formula  space group  functional  incompressibility [GPa]
RbCu2AgTeSe  Cm  DFT-LDA  21
NbZn2Ga  P4/mmm  SevenNet-l3i5 (machine-learned potential)  124
Bi2In2SO5  P1  MACE-MPA-0 (machine-learned potential)  80
Co4SnSi7  P-43m  DFT (PBEsol)  180
TiPtO4  I41md  SevenNet-l3i5 (machine-learned potential)  224
CuYGe  P63mc  HSE06 hybrid DFT  86
YLuZr  P3m1  DFT (PBEsol)  56
SnTl2Se2O8  R-3m  SevenNet-l3i5 (machine-learned potential)  18